crystal	space group	system	method	remark	result	expt.
tetragonal Ag4Al5Cu	P4/mmm	-	BLYP	-	N(E) within ~0.2 eV of EF 0.367 states/eV per atom	-
tetragonal BSb2Sc4	I4/mmm	-	N12	-	compression modulus 79 GPa	-
monoclinic AuIrS4	P2/m	(001)-plane biaxial strain: +0.75%	TASK	-	effective mass of electrons 0.50 m_e	-
rhombohedral BeCl6GeKNa	R3	(0001)-plane biaxial strain: +2%	HSE06 hybrid DFT	-	volume per atom 29.8 Å³/atom	-
monoclinic BiIn2LaSe4	P2/m	(010)-plane biaxial strain: +2.4%	DFT (PBEsol)	-	volume per atom 30.0 Å³/atom	-
thiourea (CH4N2S) phase VI	-	-	r2SCAN+D3(BJ)	-	maximum first-shell N–neighbour separation r_max 1.018 Å	-
monoclinic Ag2AuGa4	C2/m	-	r2SCAN meta-GGA	-	Debye temperature derived from elastic moduli 183.1 K	-
rhombohedral LiO6Pb2Ti	R3	-	AM05	-	calculated bandgap energy 0.00 eV	-
CeNF	R-3m	on the lattice of ThNF	r2SCAN+D3(BJ)	doubtful	effective mass of electrons 7.57 m_e	-
orthorhombic F5FrKMn	Pmmm	applied [001]–[100] shear of +1.8%	AK13	-	magnetization M 0.00 μB/atom	-
monoclinic Ag2AuIn4	C2/m	lattice fixed to that of Pd2AuIn4	SevenNet-l3i5 (machine-learned potential)	-	Voigt–Reuss–Hill shear modulus 7.23 GPa; isotropic Young's modulus in the Voigt–Reuss–Hill (VRH) scheme 21.03 GPa; isotropic Poisson ratio (VRH) 0.455; longitudinal wave speed cL in a polycrystal 3.085 km s⁻¹; polycrystalline shear wave velocity 0.886 km s⁻¹; Debye temperature derived from elastic moduli 106.6 K	-
cubic PbTe2	Pa-3	-	PET-OMat-S (machine-learned potential)	-	longitudinal wave speed cL in a polycrystal 2.400 km s⁻¹; polycrystalline shear wave velocity 0.962 km s⁻¹; Debye temperature derived from elastic moduli 95.36 K	-
orthorhombic As2CaCePd2	Pmma	uniaxially strained by -2.4% along [001]	r2SCAN meta-GGA	-	magnetization M 0.11 μB/atom	-
monoclinic PtSnTe6Ti	Cm	-	rev-vdW-DF2	-	volume per atom 28.4 Å³/atom	-
orthorhombic Nb4Ni3Rh	Pmmm	-	PET-OMat-S (machine-learned potential)	-	formation energy per atom -0.20 eV/atom	-
rocksaline MgMoN2	-	uniaxially strained by -0.5% along [11-20]	HSE06 hybrid DFT	-	mean strain normal to the load axis 0.100 %	-
rhombohedral Be4Hg3S6Se	R3m	-	SCAN	doubtful: it includes the strain energy of another functional's geometry	formation energy per atom -0.63 eV/atom	-
tetragonal AlMo5Ti4	P4/mmm	-	PET-OMat-S (machine-learned potential)	-	lowest Γ-point phonon frequency excluding acoustic modes (imaginary reported as negative) 37.49 cm-1	-
A15 SnV3	-	-	RPA@r2SCAN	-	formation energy per atom -0.18 eV/atom	formation enthalpy = -66.9 kJ/mol (cubic, 298 K)
NiAl2	C2/m	-0.75% biaxial strain in the (100) plane	DFT-LDA	-	N(E) within ~0.2 eV of EF 0.419 states/eV per atom; total energy per atom referenced to zero strain 1.125 meV atom⁻¹; mean in-plane normal stress in the tension-positive convention -1.762 GPa	-
tetragonal Pd2PtV3	P4/mmm	uniaxially strained by +0.8% along [110]	HSE06 hybrid DFT	-	N(E) within ~0.2 eV of EF 0.530 states/eV per atom; total energy per atom referenced to zero strain 0.398 meV atom⁻¹; longitudinal stress in uniaxial tension (+) or compression (−) 1.244 GPa	-
monoclinic FeGaI6	Cm	under 2 GPa	HSE06+D3	-	magnetization M 0.62 μB/atom	-
InGa2Se4	Pm	-	r2SCAN+D3(BJ)	-	average distance from the Se site to its first coordination shell 2.678 Å	-
tetragonal CoMo2	I4/mcm	-	EAM (force field)	-	compression modulus 252 GPa	-
monoclinic Ca3Pt2Sr2	C2/m	-	DFT (PBEsol)	without LO-TO splitting	top zone-centre optical mode 216 cm-1	-
rock-salt BiNp	-	-	r2SCAN meta-GGA	-	magnetization M 1.99 μB/atom	-
tetragonal In2MgN4Si	I-42m	-	TASK	-	effective mass of electrons 0.23 m_e	-
CdZn7Te8	R3m	-	Stillinger-Weber (force field)	-	elastic modulus C44 17.78 GPa; isotropic Poisson ratio (VRH) 0.323; longitudinal wave speed cL in a polycrystal 3.688 km s⁻¹; polycrystalline shear wave velocity 1.885 km s⁻¹; Debye temperature derived from elastic moduli 204.5 K	-
NiO	Fm-3m	-	rev-vdW-DF2	doubtful	magnetization M 0.74 μB/atom	-
tetragonal Al2CrMnRh4	P4/mmm	-	DFT (PBEsol)	-	magnetization M 0.88 μB/atom	-
orthorhombic Cu5Mn	Cmmm	-	MACE-MPA-0 (machine-learned potential)	-	lowest Γ-point phonon frequency excluding acoustic modes (imaginary reported as negative) 139.1 cm-1	-
monoclinic Ag2InSbTe4	C2	-	r2SCAN meta-GGA	-	volume per atom 35.7 Å³/atom	-